Calculated properties

Calculations on Ti3Ta3C4Si2 [P3m1] with DFT (PBEsol) yield a formation energy of -0.8 eV/atom.
Calculations on BaSrBeAs2 [Cmc21] with PBEsol+D3(BJ) (remark: doubtful: it includes the strain energy of another functional's geometry) yield a formation energy of -0.9 eV/atom.
Calculations on Cu₂In [I4/mmm] with MACE-MPA-0 (machine-learned potential) yield a formation energy of 0.0 eV/atom. When Cu2In (η, P63/mmc) is measured, the formation enthalpy is -24 kJ/mol.
With DFT (PBEsol), we obtain for MgAg₂SnSe₄ [I4̄2m] a formation energy of -0.4 eV/atom.